Compound  Symmetry  Case  Method  Remark  Result
monoclinic hafnia  P2$_1$/c, No. 14  Li-Lu pair (Li$_{i}$–Lu$_{Hf}$), charge +1, spin 1/2, about C1 symmetry, nucleus: Hf with 7 O at 2.04 to 2.22 Å, 2.14 Å from the atom with the most spin  HSE  the isotropic part lacks core polarization  isotropic ¹⁷⁷Hf hyperfine coupling a -18.9 MHz; axial ¹⁷⁷Hf hyperfine coupling b (A∥ = a + 2b) -0.74 MHz
amorphous gallium-zinc oxide (2:1 Ga:Zn)  -  Ga atom (neighbours O at 1.83, 1.83, 1.85 and 1.88 Å; nearest metal Ga at 2.88 Å; 1.93 Å from the defect) at an O vacancy (charge +2; the missing O was bonded to 2 Ga and 1 Zn; nearest metals Ga at 1.9 Å, Ga at 2.2 Å, Zn at 2.5 Å, Ga at 3.4 Å and Ga at 3.5 Å)  HSE06 ΔSCF on r2SCAN geometries  not checked against measurements; a learned potential made the glass; without the cell's charged background, about 0.2 eV higher per unit of positive charge  core-level Ga 2p binding-energy shift (relative to its element's mean in the defect-free film) 0.62 eV
2H-aluminum nitride  -  Si-S pair (Si$_{Al}$–S$_{N}$), charge +1, spin 1/2, about Cs symmetry, nucleus: N with 1 Si at 1.77 Å and 3 Al at 1.91 to 1.94 Å, 1.77 Å from the atom with the most spin, mean of 2 alike  r2SCAN on HSE06 geometries  in a test radical the isotropic part was over 25% off the all-electron value  isotropic ¹⁴N hyperfine coupling a 38.4 MHz; axial ¹⁴N hyperfine coupling b (A∥ = a + 2b) 3.33 MHz
monoclinic zirconium dioxide  -  Mg-Cl pair (Mg$_{Zr}$–Cl$_{O}$), charge 0, spin 1/2, on the O site with 3 Zr at a mean 2.09 Å, about C1 symmetry, nucleus: Zr with 6 O at 2.05 to 2.25 Å and 1 Cl at 2.67 Å, 5.1 Å from the atom with the most spin  HSE  this charge is never the stable one; the isotropic part lacks core polarization  axial ⁹¹Zr hyperfine coupling b (A∥ = a + 2b) -1.75 MHz
the transition state of the gas-phase protolysis SiClI(CH3)2 + HI → SiClI2CH3 + CH4  -  singlet path  ωB97X-D3(BJ)  -  H-C distance (forming bond) 1.23 Å; H-C Mayer bond order (forming bond) 0.51
F on O's site in amorphous In-Ga-Zn oxide (In:Ga:Zn = 3:2:1)  -  at an O site originally bonded to Ga at 1.98 Å, Ga at 2.11 Å, In at 2.12 Å, In at 2.19 Å  HSE06 (relaxed in HSE06)  a learned potential made the glass; not checked against measurements; one site in one model  Fermi level, counted upwards from the conduction band minimum, at which the ion takes two electrons and parts into a neutral O vacancy and a distant ion (charge +1) 0.54 eV
interstitial H in amorphous In2O3 (in cells of 150 atoms)  -  mean over samples, Fermi level at the conduction band minimum, against ½H2  HSE06 (relaxed in HSE06)  a learned potential made the glass; the activation energy is too high, to judge by measurements on In-Ga-Zn oxides  lowest formation energy plus long-range migration barrier (charge +1) -0.34 eV
4H-SiC  P63mc  Mg on Si's site next to Mg on Si's site, on the hexagonal site of Si and the quasi-cubic site of Si, net spin 3 μB at charge -1 and 2 μB at charge -2, in a metastable form at charge -2  DD-r2SCAN  the spin is unsure; the pair isn't bound at some charges  mass-weighted displacement ΔQ between the charge states (-1/-2) 0.81 amu^½ Å; largest displacement of an atom between the charge states (-1/-2) 0.09 Å
beta-silicon nitride  P6$_3$/m, No. 176  C incorporated on the Si sublattice, net spin 1 μB at charge -3 and 0 μB at charge -4  r²SCAN  one charge is never the lowest (negative U); it has rearranged away from the named sites; the same atoms are lower as another defect; an unsure charge correction; such values missed their lab check  emission width at 0 K (hole capture at charge -4) 0.57 eV
defect complex of an oxygen vacancy and an added nitrogen atom near the a-HfO$_2$/a-InGa$_3$Zn$_2$O$_8$ heterointerface  -  2.0 Å into the amorphous HfO2 from interface 1  HISS  one site in one model; shallow levels aren't counted; the defect moves or rebonds away from this site; includes a wider rearrangement of the stack; a more oxidized form may be more stable  stable charge with the Fermi level at the VBM of amorphous InGa3Zn2O8 5 e
oxygen interstitial (O_i) in a-In-Ga-Zn-O with In:Ga:Zn = 3:1:1  -  at a site where it rests at charge 0 as a peroxide ion, with O bonded to In at 2.23 Å, In at 2.26 Å, and O bonded to In at 2.08 Å, Ga at 2.14 Å  r²SCAN  a learned potential made the glass; not checked against measurements, and a related check on crystals missed; a single hole may be bound too weakly; one site in one model; includes a lasting rearrangement of the glass  transition level below conduction band (0/-1) 0.02 eV; transition level below conduction band (-1/-2) 0.68 eV; transition level above valence band (0/-1) 1.29 eV; transition level above valence band (-1/-2) 0.63 eV
O-site vacancy in 1:2 In:Ga amorphous oxide (cation atomic ratio)  -  180-atom sample no. 4  HSE06 (relaxed in HSE06) + transition-state theory with r2SCAN prefactors  a learned potential made the glass; not checked against measurements; corrected for the glass's own relaxation  log10 of the defect's diffusivity in cm²/s (at 100 °C, Fermi level at the conduction band minimum, with trapping at charge 0) -20.0; log10 of the defect's diffusivity in cm²/s (at 200 °C, Fermi level at the conduction band minimum, with trapping at charge 0) -15.9; log10 of the defect's diffusivity in cm²/s (at 300 °C, Fermi level at the conduction band minimum, with trapping at charge 0) -13.2; log10 of the defect's diffusivity in cm²/s (at 400 °C, Fermi level at the conduction band minimum, with trapping at charge 0) -11.4
Al(Me-amd)(C$_2$H$_5$) on the Al-terminated NiAl(100) surface  -  Me-amd: N,N'-dimethylacetamidinate  r2SCAN+rVV10//rev-vdW-DF2  the same calculation in rev-vdW-DF2 missed its lab check  formation energy (against Al(s), CH4(g), NH3(g) and H2(g)) 2.45 eV
rhodium metal  Fm$\bar{3}$m, No. 225  step along [001] on the (110) surface, unreconstructed, one layer high, from the vicinal (210) surface with terraces 4.0 Å wide, for the Rh atom with 9 neighbours within 3.20 Å  GGA-PBEsol  -  outward displacement from the bulk site (normal to the vicinal surface) -0.05 Å; mean change in its bond lengths from the bulk -1.0 %; centre of its occupied d states (relative to the Fermi level) -2.66 eV
α-cristobalite SiO2(101) with 4.9 single silanols per nm², then modified (added HCl: 1.2 per nm²)  -  recoil ejection of H2O from the surface, kick along the outward normal to the group H2O as a whole, which has 1 O-Si bond to the surface and whose O lies 1.40 Å below the highest atom, 1.63 nm² cell at 0 K  RPBE on r2SCAN geometries  not checked against measurements  frozen-atom removal energy (to take neutral H2O far away with every atom frozen) 5.14 eV
clean GaN(10$\bar{1}$0) slab  -  C atom (bonded to H, N and C; one of 2 alike) of intact adsorbed pyridine, coverage 1.01 per nm²  r2SCAN ΔSCF on r2SCAN+rVV10 geometries  not checked against measurements; less sure, as electrons probably drifted into a level that the hole pulls down  core-level C 1s binding-energy shift (relative to C bonded to H, N and C in gaseous pyridine) 0.07 eV; final-state (screening) part of the C 1s shift (relative to C bonded to H, N and C in gaseous pyridine) -1.50 eV